W(110) surface covered by half a monolayer of oxygen on triply coordinated sites in a (2×1) pattern, inhibitor layer of (dimethylamino)trimethylsilane (bound by SiMe3(NMe2) → SiC3H9* + C2H6N*), 1.70 nm² cell, 0.6 molecules per nm² by r²SCAN+rVV10 (remark: sensitive to the site) → fraction of the surface shadowed by the molecules' van der Waals spheres 0.32, largest opening diameter 8.6 Å, mean molecular height above the surface, measured to the topmost atom 3.8 Å
hydroxylated bixbyite In2O3(111), with 3.4 bridging OH per nm², reaction O-H* + Sn(iPr)(NMe2)3 → O-Sn(iPr)(NMe2)2* + HNMe2 (first ligand exchange), 1.78 nm² cell by rev-vdW-DF2//r²SCAN+rVV10 (remark: r2SCAN+rVV10 missed its lab check on barriers) → activation energy with respect to the adsorbed reactant 0.01 eV, E_TS relative to separated reactants -1.39 eV, reverse reaction barrier relative to the adsorbed product state 0.04 eV, overall energy barrier including desorption (largest rise from any state to a later one) 0.71 eV
Si–Si bond cleavage in the silicon cluster model SiH2(SiH3)-SiH3 by HF with HCl in aqueous solution, 3 further explicit waters, etchant at 1 mol/L, its parts already together, direct path with no adduct by ωB97M-V/SMD//B3LYP-D4 (remark: this method missed its lab check; a structure keeps a stray imaginary mode) → E_el(reactant complex) − E_el(separated reactants) -22.5 kJ mol⁻¹
Ir_n (n = 6) on an α-cristobalite SiO2(101) slab carrying 4.9 surface NH2 groups/nm², unreacted with the surface by r²SCAN+rVV10 (remark: this method missed its lab check; may include a change of the surface itself; the program warned about an electronic state; the surface is metastable, as it has a lower form) → energy of the heaped or upright form less the flat-lying form -2.13 eV
Mo (Im-3m), Si randomly substituted for Mo, 6.0 per 100 lattice sites by LDA on PBEsol geometries → Fermi-level DOS per atom 0.57 states/(eV atom)
gaseous HfCp2Me, name: bis(cyclopentadienyl)(methyl)hafnium by ωB97X-D3(BJ) → net Hirshfeld spin population (α − β) on Me 0.02
neutral Cl atom interacting with a neutral Cu atom in vacuum, lowest electronic state found, head-on collision, by centre-of-mass energy by scalar-relativistic PBE0 (remark: not checked against measurements) → minimum interatomic separation R_min in a collision at 1 eV 1.536 Å, minimum interatomic separation R_min in a collision at 3 eV 1.474 Å, minimum interatomic separation R_min in a collision at 10 eV 1.337 Å, minimum interatomic separation R_min in a collision at 30 eV 1.143 Å, minimum interatomic separation R_min in a collision at 100 eV 0.894 Å, minimum interatomic separation R_min in a collision at 300 eV 0.691 Å
amorphous oxide with a metal composition of In:Ga:Zn = 1:3:2, Ga atom (neighbours O at 1.87, 1.87, 1.92, 2.02 and 2.21 Å; nearest metal Zn at 2.91 Å; 2.2 Å from the defect) at interstitial H (charge 0; as H on metal; nearest metals Zn at 1.9 Å, In at 2.2 Å, Ga at 2.2 Å, Ga at 3.1 Å and Ga at 3.3 Å) by HSE06 on r²SCAN geometries (remark: a learned potential made the glass; the structure isn't a minimum in HSE06; this form is never the stable one in HSE06) → spin-up minus spin-down s-electron count in the atomic PAW sphere -0.007 electrons, p-electron spin moment of the atom within its PAW sphere -0.008 electrons, spin-up minus spin-down d occupation in the atom's PAW sphere 0.002 electrons
ZrPd2 (I4/mmm) by RPBE + Boltzmann transport with electron-phonon scattering (remark: the same calculation in r2SCAN missed its lab check on Hall coefficients for a constant mean free path; the lattice has imaginary phonons at 295 K in one or more functionals; so anisotropic that a polycrystal's value can lie far from the mean) → initial slope dρ_H/dB of the ordinary Hall resistivity for B ∥ a at 295 K (negative if electron-like) -2.47 ×10⁻¹⁰ m³/C, 295 K low-field ordinary Hall coefficient (B along c, electrons negative, holes positive) 0.360 ×10⁻¹⁰ m³/C, ordinary Hall effect (OHE) coefficient averaged over orientations at 295 K (weak field, negative for electrons) -1.52 ×10⁻¹⁰ m³/C, phonon-limited Hall mobility at 295 K from direction-averaged transport coefficients 8.9 cm²/Vs
gas-phase reaction SbMe → Sb + Me by a collision-limit estimate on CCSD(T)//PBE0-D3(BJ) (remark: not checked against measurements) → upper-limit estimate of log10(k_∞ / s⁻¹) at T = 200 °C -6.0, upper-limit estimate of log10(k_∞ / s⁻¹) at T = 300 °C -2.2, upper-limit estimate of log10(k_∞ / s⁻¹) at T = 400 °C 0.5
amorphous oxide with a metal composition of In:Ga:Zn = 1:1:2, O atom (bonded to 2 In and 1 Zn; 2.66 Å from the defect) at interstitial H (charge -1; as H on metal; nearest metals Zn at 1.7 Å, In at 1.9 Å, Zn at 2.3 Å, Zn at 2.9 Å and Ga at 3.1 Å) by DFT (r2SCAN) (remark: not checked against measurements; a learned potential made the glass; usually not the lowest form at this charge; includes a lasting rearrangement of the glass; without the cell's charged background, about 0.2 eV higher per unit of positive charge; with the core hole its sign may differ) → initial-state O 1s core-level binding energy shift relative to the O average in the defect-free film -0.35 eV, O 1s BE shift (initial state only, same atom, defective minus pristine) -0.41 eV
amorphous In-Ga-Zn oxide (In:Ga:Zn = 2:1:2), In atom (bonded to 6 O at 2.09 to 2.32 Å), defect-free, quenched sample 2 by LAK on r²SCAN geometries (remark: such values missed their lab check, which had only other elements; a learned potential made the glass) → nuclear quadrupole interaction constant C_Q(¹¹⁵In) 172 MHz
GaAs, copper interstitial (Cu_i) by DD-RSH-CAM + a hydrogenic model with r²SCAN's band mass (remark: a lower state may be missing; spin-orbit coupling matters here, and is left out; less sure for a partly filled d or f shell; this method missed its lab check) → (1+/0) thermodynamic transition level above the valence band edge 1.57 eV, (1+/0) thermodynamic transition level below the conduction band edge 0.00 eV; vs observed: GaAs (F-43m): defect level below the conduction band = 0.07 eV (for Cu, interstitial, single donor), defect level below the conduction band = 0.07 eV (for Cu, single donor, interstitial)
CsCl-type RuSi(110) with one adsorbed N atom per cell, 96 Å² surface cell by r²SCAN + Boltzmann transport (remark: this method missed its lab check on pure metals; a wider cell would probably scatter more) → non-specularity 1 − p of electron scattering (0 if specular) 0.449, direction-averaged (ρ − ρ_bulk)·d per surface of a thick film 14.73 μΩ cm nm, Δρ·d per surface, thick-film limit, I ∥ [001] 10.00 μΩ cm nm, Δρ·d per surface, thick-film limit, I ∥ [1-10] 19.64 μΩ cm nm, diffuse scattering cross section per defect 16.8 Å², defect-induced increase in the resistivity-thickness product, scaled to a defect density of 1 nm⁻² 5.50 μΩ cm nm
gas-phase dissociative ionization e⁻ + tBuOH → tBu⁺ + OH + 2 e⁻, parent molecule: tert-butanol by ωB97M-V//ωB97X-D3(BJ) → thermochemical onset at 0 K 10.65 eV
amorphous InGaZnO4, O atom (bonded to 3 Ga; 2.50 Å from the defect) at an O vacancy holding one H (charge -1; as H on metal; the missing O was bonded to 1 Ga and 2 Zn; nearest metals Ga at 1.7 Å, Zn at 1.9 Å, Zn at 2.1 Å, Ga at 3.2 Å and Ga at 3.6 Å) by LAK on r²SCAN geometries (remark: such values missed their lab check; a learned potential made the glass; it may ionize in a larger cell; metals trap two of the electrons, and in HSE06 such forms are almost never as stable as charge +1) → ¹⁷O quadrupolar coupling constant C_Q 4.03 MHz
A-La2O3, lanthanum vacancy (VLa), charge 0, spin 1/2, about C1 symmetry, nucleus: La with 7 O at 2.27 to 2.93 Å, 4.74 Å from the atom with the most spin by r²SCAN on HSE06 geometries (remark: a lower, rearranged state exists; the state is in doubt) → net spin within the atom's Voronoi cell 0.001 electrons
gas-phase dissociative ionization e⁻ + Mo(CO)(CNMe) → Mo(CO)⁺ + CNMe + 2 e⁻, CNMe: methyl isocyanide by r²SCAN-D4//ωB97X-D3(BJ) (remark: not checked against measurements; a ground state's spin is unsure) → thermochemical onset at 0 K 8.61 eV
Si4O5N2 (amorphous), one N2 molecule, at one cell's bottleneck, in a ring of 6 Si, 3 N and 3 O atoms, centred 2.06 Å from the nearest atom of the undisturbed glass, closest contact N to N 2.38 Å by rev-vdW-DF2 on r²SCAN+rVV10 geometries (remark: not checked against measurements; a learned potential made the glass) → permeation energy barrier ΔE_perm (top of the easiest pathway through the glass, with the free gas as zero) 2.78 eV, diffusion barrier (highest point on the lowest-barrier path through the glass, relative to the lowest-energy site) 2.82 eV
ion-pair production in the gas phase (e + MnS2 → MnS⁺ + S⁻ + e) by r²SCAN-D4//ωB97X-D3(BJ) (remark: not checked against measurements) → thermochemical onset at 0 K 9.23 eV
hcp Ru(0001) / about 15 Å of melt-quenched TiN / hcp Ru(0001) junction, the lowest in energy of 3 small samples, listed from the bottom up, close-packed rows parallel by DFT (r2SCAN) (remark: a learned potential made the glass) → mean Bader charge of the interlayer's Ti atoms 1.73 e, mean Bader charge of the interlayer's N atoms -1.68 e
the transition state of the gas-phase ligand exchange VOCl3 + BH3 → VH(O)Cl2 + BH2Cl, singlet path, step 1 of 2 by ωB97X-D3(BJ) → r_V–Cl (bond cleaved in the reaction) 2.25 Å, Mayer bond order of the V–Cl bond broken in the reaction 0.76, r_B–H (bond cleaved in the reaction) 1.24 Å, Mayer bond order of the B–H bond broken in the reaction 0.68, V–H distance (bond formed in the reaction) 1.99 Å, Mayer bond index of the V-H bond that the reaction creates 0.27
the aqueous cleavage of the Ge-Si bond of Ge(SiH3)2F-SiH3 (a cluster model of SiGe) by F⁻, 3 further explicit waters, etchant at 1 mol/L, direct path with no adduct by ωB97M-V/SMD//B3LYP-D4 (remark: this method missed its lab check; the change with temperature is unreliable; ωB97M-V's barriers for Ge and SiGe are far above those from measured etch rates) → Gibbs free energy barrier at 80 °C (largest rise from the reactants or any preceding minimum) 157.0 kJ mol⁻¹, log10(k_Eyring/s⁻¹) per bond at 80 °C with 1 mol/L etchant -10.4
interstitial O near SiO2 on Si-strained Si0.75Ge0.25(110), 0.3 Å into the Si0.75Ge0.25 from interface 1, bonded to 2 Si at charge 0 by DFT (r2SCAN) (remark: one site in one model; shallow levels aren't counted) → equilibrium defect charge state across the full band gap of Si0.75Ge0.25 0.00 e